Simulation summary

When a Cu2BeSnSe4(100) slab in I-4 is calculated with r²SCAN, the surface energy is 0.65 J/m².

We ran r²SCAN on a (0001)-oriented surface of rosiaite (lead metaantimonate) and found that its surface energy is 0.42 J/m².